{"compound": "(001)Si/SiO₂ structure", "system": "Si atom (bonded to 3 O at 1.62 to 1.64 Å and 1 Si at 2.48 Å; 1.2 Å from the defect's centre; 2.9 Å into the amorphous SiO2 from the interface) at an O vacancy (charge 0; 3.9 Å into the amorphous SiO2 from the interface) in a stack", "method": "r²SCAN ΔSCF on HSE06 geometries", "remark": "atoms' shifts narrowly missed their lab check; one small model of the interface; the frozen core made Si's shifts 12% too large in test molecules", "Si 2p core-level shift relative to the same atom in the defect-free structure [eV]": -0.49}
{"compound": "SiO₂/4H-SiC(112̄0) structure after nitridation", "system": "Si atom (bonded to 4 O at 1.61 to 1.62 Å; 5.6 Å into the amorphous SiO2 from the interface) in a stack", "method": "r²SCAN ΔSCF on HSE06 geometries", "remark": "atoms' shifts narrowly missed their lab check; one small model of the interface; the frozen core made Si's shifts 12% too large in test molecules; includes this model's interface dipole", "Si 2p CLS vs. mean BE inside 4H-SiC [eV]": 2.76}